Simulation summary

Within rev-vdW-DF2, SiP (R3m) (+3% uniaxial strain along [1-100]) is found to have a strain energy per atom of 8.831 meV/atom and a uniaxial stress (tension positive) of 4.514 GPa.

Within PET-OMAD-S+D3(BJ) (machine-learned potential), Al2InYN4 (I-4) (+4.5% biaxial strain in the (001) plane, other dimensions held) is found to have a strain energy per atom of 52.87 meV/atom and a mean in-plane stress (negative in compression) of 13.23 GPa.

Within DFT-PBEsol, delafossite CuYO2 (R-3m) (+2% uniaxial strain along [11-20]) is found to have a strain energy per atom of 2.718 meV/atom and a uniaxial stress (tension positive) of 2.881 GPa.

baddeleyite-type TiO2 (+4.5% shear strain between [100] and [010]) was studied in r²SCAN+D3(BJ), where its strain energy per atom equals 8.069 meV/atom and its tangential stress equals 5.955 GPa.

InGaNAs (R3m) (-1% biaxial strain in the (0001) plane) was studied in hybrid DFT (HSE06), where its strain energy per atom equals 1.885 meV/atom and its mean in-plane stress (negative in compression) equals -1.734 GPa.

CuAg2SbTe4 (I-42m) (+2% uniaxial strain along [100]) was studied in PET-OMAD-S (machine-learned potential), where its strain energy per atom equals 0.736 meV/atom and its uniaxial stress (tension positive) equals 0.430 GPa.

β-BeO (-1% biaxial strain in the (110) plane) was studied in DFT-PBEsol, where its strain energy per atom equals 2.441 meV/atom and its mean in-plane stress (negative in compression) equals -4.946 GPa.

ordered In0.5GaAl0.5O3 (R-3) (+1.5% biaxial strain in the (0001) plane) was studied in r²SCAN+D3(BJ)-ATM, where its strain energy per atom equals 7.428 meV/atom and its mean in-plane stress (negative in compression) equals 7.457 GPa.